Computed values

Calculations on ScCu8In3 in R3m with r²SCAN yield a density of states at the Fermi level of 0.18 per eV per atom.
With r²SCAN, we obtain for AuSbTeO6 in P-31c a density of states at the Fermi level of 0.12 per eV per atom.
Calculations on Rh2InTe in P2_1/c with r²SCAN yield a density of states at the Fermi level of 0.30 per eV per atom.
Calculations on ScIr2O6 in P-31m with r²SCAN yield a density of states at the Fermi level of 0.45 per eV per atom.
With r2SCAN+rVV10, we obtain for In2Te3 in P-3m1 a density of states at the Fermi level of 0.37 per eV per atom.
With r2SCAN+rVV10, we obtain for Ag3ReCl8 in C222 a density of states at the Fermi level of 0.36 per eV per atom.
Calculations on Ca5Ge3 in I4/mcm with r²SCAN yield a density of states at the Fermi level of 0.20 per eV per atom.
Calculations on YMg2Pt4Al in R-3m with r²SCAN yield a density of states at the Fermi level of 0.36 per eV per atom.
With r²SCAN, we obtain for Ca2Pd5In in I4/mmm a density of states at the Fermi level of 0.22 per eV per atom.
Calculations on Ti3MoMn4 in P4/mmm with r²SCAN yield a density of states at the Fermi level of 0.49 per eV per atom.
With r²SCAN, we obtain for CrPd6Sb in P4/mmm a density of states at the Fermi level of 0.68 per eV per atom.
With r2SCAN+rVV10, we obtain for Ga5P3Te3 in Pmm2 a density of states at the Fermi level of 0.025 per eV per atom.
With r²SCAN, we obtain for Mg3Ni20P6 in Fm-3m a density of states at the Fermi level of 0.17 per eV per atom.
With r²SCAN, we obtain for Pd8CuSi2 in C2/m a density of states at the Fermi level of 0.36 per eV per atom.
Calculations on ZrTi3Ru4 in Pmmm with r²SCAN yield a density of states at the Fermi level of 0.25 per eV per atom.
With r²SCAN, we obtain for Re2N in P6_3/mmc a density of states at the Fermi level of 0.33 per eV per atom.